Calculated properties

formula & symmetry & case & method & density of states within about 0.4 eV of the Fermi level [states/eV per atom] \\
\hline
Co$_7$Ge$_3$Si$_3$Ti$_4$ & R3m & at p = 4 GPa & vdW-DF-cx & 0.718 \\